Ti self-diffusion in bulk hcp Ti by RPBE (remark: the same calculation in r2SCAN missed its lab check) → migration barrier of the Ti self-interstitial 0.31 eV
amorphous In-Ga-Zn oxide (In:Ga:Zn = 1:1:2), O atom (bonded to 2 In, 1 Ga and 1 Zn at 1.86 to 2.28 Å), defect-free, quenched sample 4 by r2SCAN with semicore states (remark: such values missed their lab check; a learned potential made the glass) → ¹⁷O quadrupolar coupling constant C_Q -4.03 MHz
4H-CSi (No. 186), complex formed by a phosphorus-for-carbon substitution and an interstitial hydrogen atom, 4H polytype, charge +1, spin 1/2, on the hexagonal site of C, about Cs symmetry, nucleus: Si with 4 C at 1.87 to 1.89 Å, 4.08 Å from the atom with the most spin, mean of 2 alike by PBEsol on HSE06 geometries (remark: this charge is never the stable one; the isotropic part lacks core polarization) → Si-29 contact hyperfine constant -16.8 MHz, axial spin-dipolar term b of the ²⁹Si A-tensor (A∥ = a_iso + 2b) -1.55 MHz
the gas-phase ion-pair formation e⁻ + Sn(CH2tBu)Cl3 → SnCl3⁻ + CH2tBu⁺ (rearranged) + e⁻ by r2SCAN-D4//ωB97X-D3(BJ) (remark: not checked against measurements) → thermochemical threshold at 0 K 5.07 eV
NTi (No. 225), F at a vacancy trap on the Ti sublattice, F next to 3 Ti and 4 N, including the vacancy's formation, F taken from HF with release of H2, removed Ti referred to the pure element by r²SCAN (remark: not checked against measurements) → solution energy E_sol excluding zero-point energy 6.27 eV, ZPE-corrected solution energy 6.23 eV
initially bare amorphous HfO2, after replacing 2.5 O per nm² by 2 F each, reaction O(surface) + F2(g) → 2 F(surface) + 1/2 O2(g), 1.20 nm² cell by RPBE//r2SCAN+rVV10 (remark: not checked against measurements; a rebuilt layer, which a real surface needn't reach; one patch of a glass that a learned potential made) → mean reaction energy between zero coverage and this coverage -5.01 eV
Pb-substituted Ruddlesden-Popper Sr2TiO4 (1 Pb on Sr sites per 4 f.u.), stress-free, space group Cm, the ideal Ruddlesden-Popper cell's axes a ≤ b by PBEsol (remark: not checked against measurements) → unit cell parameter a 3.874 angstrom, b-axis length 3.881 angstrom, c-axis lattice constant 12.543 angstrom, cell volume per formula unit 94.28 Å³, average cation–anion–cation bond angle between linked octahedra 177.9 °, greatest deviation of any interaxial angle from 90° 0.5 °
pair of neutral Li and Re atoms in vacuum, lowest electronic state found, relative to the separate atoms by scalar-relativistic Hartree-Fock (remark: not checked against measurements; lacks spin-orbit coupling, which matters here) → potential energy of interaction with the atoms 2.2 Å apart 1.154 eV
GaAs (space group F-43m) doped with 6.9×10²⁰ cm⁻³ Si occupying 3.12% of the As sublattice, periodic array of neutral dopants, at the undoped r2SCAN lattice, no spin-orbit coupling by r²SCAN (remark: not checked against measurements) → hole Fermi energy Ev − EF of the undoped host at equal hole density in the rigid-band approximation 0.225 eV, rigid-band density of states at the Fermi level of the undoped host at the same hole concentration 4.7e+21 per eV per cm³
an O vacancy near the interface of amorphous Al2O3 on amorphous InGaZn4O7, 5.1 Å into the amorphous Al2O3 from interface 2, total charge +1, reaction: H in the O vacancy → the vacancy + H on a nearby anion by r²SCAN (remark: one path at one site in one model; may include a change elsewhere in the stack; only H's modes are counted; not checked against measurements) → zero-point energy correction to the forward activation energy, with hydrogen -0.083 eV, ΔE_ZPE‡ (forward, D) -0.059 eV, zero-point energy correction to the reverse barrier for hydrogen -0.164 eV, zero-point contribution to the barrier of the back reaction with deuterium -0.116 eV, ZPE correction to the reaction energy (H) 0.080 eV, change in reaction energy due to zero-point energy, deuterated 0.057 eV
bare W(110), (cyclopentadienyl)tris(dimethylamido)hafnium adsorbed on a full inhibitor layer of butanethiol (bound by BuSH → C4H9* + S* + ½ H2; 2.7 per nm²), 1.48 nm² cell, gas at 10 Pa by transition-state theory on rev-vdW-DF2//r2SCAN+rVV10 (remark: not checked against measurements; with estimated vibrations) → lg θeq for molecular adsorption at 250 °C, with no reactions considered -8.3
gas-phase dissociative electron attachment e⁻ + TaCl4(StBu) → TaCl3(StBu)⁻ + Cl by ωB97M-V//ωB97X-D3(BJ) (remark: not checked against measurements) → thermochemical threshold at 0 K 1.74 eV
aqueous-phase deprotonation [Co(NH3)4(H2O)2]³⁺ → [Co(NH3)4(OH)(H2O)]²⁺ + H⁺ by r2SCAN-D4/SMD//B3LYP-D4 with no outer waters and a literature proton hydration energy (remark: the same calculation in ωB97M-V/SMD missed its lab check; the method's mean absolute error on like measurements is 4.0 log units) → pK_a at 25 °C 0.6
LuAgSn (P63mc), r2SCAN structure by r2SCAN+SOC → G/A (ballistic) across (0001) 0.0827 ×10¹⁵ S/m², G/A (ballistic) across (10-10) 0.134 ×10¹⁵ S/m², G/A (ballistic) across (11-20) 0.138 ×10¹⁵ S/m², G/A (ballistic) across (10-11) 0.126 ×10¹⁵ S/m²
Ir(CH2CHCCH2)Cp adsorbed on Ir(211) by rev-vdW-DF2 → minimum Ir-Ir bond length between adsorbate and surface 2.63 angstrom, shortest adsorbate-to-substrate C–Ir bond distance 2.03 angstrom, d_max(C-C) within the adsorbate 1.49 angstrom, longest Ir-C bond length in the adsorbate 2.23 angstrom
gas-phase reaction Ni(dmap)2 → Ni(dmap) + dmap, dmap: 1-dimethylamino-2-propoxide by a collision-limit estimate on PBE0-D3(BJ) with Lindemann falloff (remark: not checked against measurements; a ground state's spin is unsure) → upper bound on the rate constant as log10(k/s⁻¹), 300 °C, 100 Pa N2 -14.9